DFT results

Ti2TaMo2 [R-3m], (20-25) surface, slab: large; r2SCAN; adsorption energy of N by r2SCAN: -4.11 eV; adsorption energy of O by r2SCAN: -3.36 eV; adsorption energy of N less that of O by r2SCAN: -0.755 eV
Sr7NiRu8F48 [P1, No. 1]; r2SCAN; volume: 13.4 Å³/atom